DFT results

Crystal & Symmetry & System & Method & Remark & Result \\
\hline
cupric chloride & - & ultrathin sheet, uniaxial strain ε_yy = -1.5%, y in-plane and ⊥ shortest lattice vector & PBE & - & lattice constant b 7.560 Å; mean distance to the nearest neighbour 2.278 Å; height between the outermost atoms 2.772 Å; shortest distance from Cu to its first shell of neighbours 2.278 Å; longest distance from Cu to its first shell of neighbours 2.278 Å; transverse strain in the plane 0.043 % \\
lead zirconium titanium oxide Pb₃ZrTi₂O₉ & #35 & under an applied pressure of 2.5 GPa & PBE & doubtful & lattice constant b 16.82 Å; lattice constant c 4.318 Å; shortest distance from Zr to its first shell of neighbours 1.982 Å; change in volume -5.172 % \\
magnesium scandium lutetium oxide MgScLuO₄ & #39 & under an applied pressure of 6 GPa & PBE & doubtful & lattice constant b 5.353 Å; lattice constant c 11.10 Å; mean distance from the Lu site to its 4 nearest neighbours 2.150 Å \\
lithium copper gallium sulfide LiCuGa₂S₄ & #5 & - & PBEsol & doubtful & lattice constant b 10.44 Å \\